Formula  Symmetry  Method  Remark  Energy relative to fcc [meV per atom]
hcp Ar  P63/mmc  PBEsol+D3(BJ)  -  -0.01
orthorhombic Xe  Fmmm, #69  PBEsol+D3  -  23.99
Kr  P63/mmc  rVV10  -  -0.02
cubic Ru  Im-3m, #229  EAM (force field)  -  64.13
Rh  Im-3m  r2SCAN-L  doubtful: it includes the strain energy of another functional's geometry  319.3
cubic Rn  Im-3m, #229  r2SCAN+rVV10  -  11.20